First-principles data

| compound | case | method | remark | result |
|---|---|---|---|---|
| ZnTe (F-43m) with P on 1.56% of the Te sites (2.8×10²⁰ cm⁻³) | periodic array of neutral dopants, at the undoped r2SCAN+rVV10 lattice, no spin-orbit coupling | TASK on r2SCAN geometries | not checked against measurements | position of the L conduction-band minimum relative to E_c before doping 0.262 eV; L-valley energy relative to the conduction band edge (doped minus undoped) 0.008 eV |
| heavily tin-doped GaAs (F-43m, 1.4×10²¹ dopant atoms/cm³ on 6.25% of the arsenic sites) | periodic array of neutral dopants, at the undoped r2SCAN lattice, no spin-orbit coupling | r2SCAN | not checked against measurements | position of the L conduction-band minimum relative to E_c before doping 0.411 eV; L-valley energy relative to the conduction band edge (doped minus undoped) -0.044 eV |
| thallium-doped GaP (F-43m) with a dopant concentration of 7.7×10²⁰ atoms/cm³ (3.12% of the gallium replaced) | periodic array of neutral dopants, at the undoped r2SCAN lattice, no spin-orbit coupling | LAK on r2SCAN geometries | not checked against measurements | position of the L conduction-band minimum relative to E_c before doping 0.230 eV; L-valley energy relative to the conduction band edge (doped minus undoped) -0.011 eV; energy of the Γ valley above the CBM (undoped) 0.665 eV; Γ-valley energy relative to the conduction band edge (doped minus undoped) -0.028 eV |